First-principles data

formula	space group	functional	shear modulus [GPa]	Young's modulus [GPa]
ScAl3N4	Pmn21, No. 31	GGA-PBEsol	83	217
Gd5Y3O12	I212121	r²SCAN	61	161
ScHS	I41md, No. 109	r²SCAN	86	206
Ti4Ta3C4N3	R-3m, No. 166	r²SCAN	211	514
Cu3GaS4	P-43m, No. 215	r²SCAN	28	76
TiVTc2	Fm-3m, No. 225	r²SCAN	99	261
LiIr2SnGe2	P63/mmc, No. 194	GGA-PBEsol	63	166
PtSe4	P21/c, No. 14	r2SCAN+rVV10	20	51